Simulation summary

Sr2ScTaO6 (space group C2/c, No. 15) | PBE (remark: doubtful: it includes the strain energy of another functional's geometry) | E_form -3.20 eV atom⁻¹
Al3PAs2 (space group Cm, No. 8) | PBE | E_form -0.53 eV atom⁻¹
InGaSeTe (space group Cm, No. 8) | PBEsol | E_form -0.31 eV atom⁻¹
Tl2ZnHfS4 (space group C2/m) | PBE | E_form -0.86 eV atom⁻¹
Sn5Ge2Si5 (space group P3m1, No. 156) | PBEsol (remark: doubtful: it includes the strain energy of another functional's geometry) | E_form 0.17 eV atom⁻¹
MgZnSSe (space group R3m, No. 160) | PBE | E_form -1.05 eV atom⁻¹
Pb2Bi2Se5 (space group P-3m1, No. 164) | rev-vdW-DF2 | E_form -0.47 eV atom⁻¹
Rb2AgSbI6 (space group P4/mmm, No. 123) | WC | E_form -1.10 eV atom⁻¹
K4SbTaO6 (space group P3) | PBE | E_form -1.85 eV atom⁻¹
NaTlGeF6 (space group F-43m, No. 216) | PBE | E_form -2.45 eV atom⁻¹
BaPbZrRuO6 (space group P4mm, No. 99) | SevenNet-0 (machine-learned potential) | E_form -2.10 eV atom⁻¹
ZrGeSi (space group F222, No. 22) | PET-OMat-S (machine-learned potential) | E_form -0.55 eV atom⁻¹